First-principles data

crystal & space group & case & theory & remark & result \\
\hline
tetragonal LaRh$_2$B$_2$N & I4/mmm, no. 139 & neutral rhodium vacancy defect (VRh), 30-atom cell & r2SCAN meta-GGA & - & mean outward relaxation of the nearest neighbours around the defect 0.086 Å; displacement d$_{max}$ of the most displaced host atom 0.100 Å \\
RhTeBr & C2/m & sheet, 2 layers & r²SCAN+D3(BJ) & - & direction-averaged hole mass m$_h$ (harmonic mean) 1.533 m_e \\
Si2GeSn & Pmm2 & neutral Sn vacancy (next to 2 Ge and 2 Sn), 32-atom cell, from the pure elements & HSE06 hybrid DFT & doubtful: it includes the strain energy of another functional's geometry & formation energy 0.74 eV \\
monoclinic Rb$_2$HOBr & P2$_1$/m, no. 11 & - & HSE06 hybrid DFT & - & atomic volume 27.2 A^3/atom \\